First-principles data

compound	space group	system	method	remark	result
C3Si2Ti(11-20) surface	P3m1, no. 156	9.4-Å-thick slab	vdW-DF3-opt1	-	ionization energy 4.83 eV
B2 InPd	-	Au incorporated on the Pd sublattice, site fraction 1/16	DFT (r2SCAN)	-	ΔE_sub 0.97 eV
Al3IrSc4	Pmmm, no. 47	neutral Sc antisite on the Ir site, 32-atom supercell, elemental reference states	MS-B86bl	doubtful: it includes the strain energy of another functional's geometry	defect formation energy 3.03 eV
LaGaGe	P3m1	neutral Ge vacancy, 24-atom cell	DFT (r2SCAN)	-	mean radial shift ⟨Δr⟩ of the defect's first neighbours (negative if inward) -0.372 angstrom; largest displacement of a host atom 0.415 angstrom
Ga2Hf6Pd	P-62m, no. 189	neutral missing Ga atom, 27-atom simulation cell	BLYP	-	electronic DOS in a window of about ±0.4 eV centered on the Fermi energy 0.988 states/eV per atom
Co7IrNi2(100) surface	C2/m, no. 12	12.5-Å-thick slab	hybrid DFT (HSE06)	-	work function φ 4.44 eV
BaNi3(11-20) surface	R-3m, no. 166	10.2-Å-thick slab	DFT (LDA)	-	work function φ 3.25 eV
Cd4S5Te2Zn3	R3m, no. 160	neutral Te antisite on the Cd site (site 2 of 4), 42-atom supercell, elemental reference states	vdW-DF2	doubtful: it includes the strain energy of another functional's geometry	defect formation energy 3.43 eV
AgPd7	Fm-3m, no. 225	neutral He interstitial, 32-atom simulation cell	DFT (r2SCAN)	-	electronic DOS in a window of about ±0.4 eV centered on the Fermi energy 1.279 states/eV per atom
As2Ga5InP4	Pm, no. 6	Te incorporated on the As sublattice (next to 2 Ga and 2 In), site fraction 1/4	DFT (r2SCAN)	-	a-axis lattice constant 6.972 angstrom; b-axis lattice constant 3.969 angstrom; c-axis lattice parameter 9.780 angstrom; ⟨d⟩ from the doped site to its 4 NNs 2.730 angstrom; volumetric strain based on volume per atom 2.933 %
TiNi2Te3	P21/m	-	rev-vdW-DF2	-	electronic DOS in a window of about ±0.4 eV centered on the Fermi energy 0.815 states/eV per atom
Co3Fe2	-	slab model of the (0001) surface, ~8 Å slab cut parallel to the {111} planes of the cubic parent structure	optB88-vdW	-	electronic DOS in a window of about ±0.2 eV centered on the Fermi energy 0.885 states/eV per atom; spin polarization near the Fermi level -69.88 %; maximum spin magnetic moment on a single atom 2.704 μ_B
AlGe2O7Y	C2, no. 5	neutral O self-interstitial, 33-atom simulation cell	hybrid DFT (HSE06)	-	largest displacement of a host atom 0.998 angstrom
Ga3N2Sc7	Cmmm, no. 65	neutral missing Ga atom (next to 2 Ga and 10 Sc), 24-atom simulation cell	hybrid DFT (HSE06)	-	electronic DOS in a window of about ±0.4 eV centered on the Fermi energy 0.424 states/eV per atom
NiO6Y2Zn	R-3, no. 148	Al incorporated on the Zn sublattice, site fraction 1/4	DFT-PBEsol	-	M_tot per cell 1 μ_B; maximum spin magnetic moment on a single atom 0.251 μ_B
SSe2Sr3(11-20) surface	P-3m1, no. 164	6.5-Å-thick slab	r2SCAN+D3(BJ)-ATM	-	ionization energy 3.90 eV
Pb7S8Sn	P4/mmm, no. 123	P incorporated on the S sublattice (site 3 of 4), site fraction 1/16	hybrid DFT (HSE06)	doubtful	ΔE_sub 1.99 eV
zinc-blende mercuric selenide	-	Mg incorporated on the Hg sublattice, site fraction 1/16	r2SCAN+SOC	-	calculated ε(lowest unoccupied) − ε(highest occupied) 0.000 eV
BiGe2InTe5	P3m1, no. 156	Pb incorporated on the In sublattice, site fraction 1/4	hybrid DFT (HSE06)	-	electronic DOS in a window of about ±0.4 eV centered on the Fermi energy 0.174 states/eV per atom
Cd3Hg5Te8	Cm, no. 8	-	SCAN0	-	calculated largest energy gap near the Fermi level 0.936 eV; calculated ε(lowest unoccupied) − ε(highest occupied) 0.936 eV
Fe10Ga5Sn	Immm, no. 71	-	SevenNet-l3i5 (machine-learned potential)	doubtful: the cell and its end members may not have kept one structure	E_mix (ref. Fe5Ga3 and Fe5Sn3, both Cmmm) 14.40 meV/atom
As2Ni3Sb2(010) surface	P21/c, no. 14	6.4-Å-thick slab	hybrid DFT (HSE06)	-	electronic DOS in a window of about ±0.2 eV centered on the Fermi energy 0.619 states/eV per atom
CuHfMgNi	F-43m, no. 216	Cd incorporated on the Cu sublattice, site fraction 1/8	DFT (r2SCAN)	-	ΔE_sub 0.67 eV
C7GeSi7Sn	Cm, no. 8	neutral Sn antisite on the Si site (site 2 of 7), 48-atom supercell, elemental reference states	rMS-RPBEl	doubtful: it includes the strain energy of another functional's geometry	defect formation energy 2.86 eV